Calculated properties

* silicon carbide (P6$_3$mc), Cl substituting for C at the Si-core basal-plane 30° Shockley partial, 4H polytype, Burgers vector 1/3⟨1-100⟩, line along ⟨11-20⟩, glide plane (0001), core structure: glide set, with its core atoms paired along the line, one defect per 12.3 Å of line: DFT-r2SCAN d$_{NN}$(Cl), bulk, q = +3 2.28 Å, Löwdin charge of Cl in the bulk, charge state +3 0.12 e